Computed values

formula  case  method  potential energy gained by the system at time 7.68 fs [eV]  potential energy gained by the system at time 16.6 fs [eV]  potential energy gained by the system at time 27.33 fs [eV]  potential energy gained by the system at time 39.33 fs [eV]  potential energy gained by the system at time 55.7 fs [eV]  potential energy gained by the system at time 76.85 fs [eV]
clean Al(110) surface after addition of 13.3 F/nm²  recoil ejection of AlF from the surface, AlF incl. shared ligands, outward surface-normal recoil of 12.36 eV (one trajectory), 1 Al-Al, 5 Al-F, 1 F-Al surface bonds, Al 2.37 Å below the top atom, 0.90 nm² cell, 0 K  r²SCAN molecular dynamics  2.10  4.81  6.06  6.32  7.03  7.79